alpha-cristobalite SiO₂ (101) surface carrying 4.9 × 10¹⁴ single silanols/cm², band of the Si-O stretch of OH bonded to Si (mixed with the bend of OH bonded to Si; motion of the slab's own bonds; 4 modes per cell) at the reacting site before the step O-H* + InMe3 → O-InMe2* + CH4, in-plane cell area of 1.6 nm² | r2SCAN+rVV10 (remark: such values missed their lab check in r2SCAN+rVV10) | harmonic frequency ω of the band's lowest-frequency mode: 891 cm^-1 | highest harmonic frequency in the band: 952 cm^-1